Tl₂ZrS₃ (thallium zirconium sulfide) (space group P2₁/m), (102̄) facet; r2SCAN+rVV10; surface energy 0.29 J m-2
ScRu₂Sb (scandium ruthenium antimonide) (space group Fm3̄m), (331) facet; DFT-r2SCAN; surface energy 2.07 J m-2